We ran HSE06 on an Ag(Zn) center in ZnGa2S4 (P-42m, #111) (1/4 substitution) (remark: doubtful: a hybrid seldom loses a moment, so this one has probably kept a false state from its start) and found that its calculated largest eigenvalue gap in the neighborhood of the Fermi level is 2.823 eV, its calculated highest occupied to lowest unoccupied eigenvalue gap is 0.000 eV, its total magnetization of the cell is 0.000 μB and its maximum site-projected spin moment is 0.000 μB.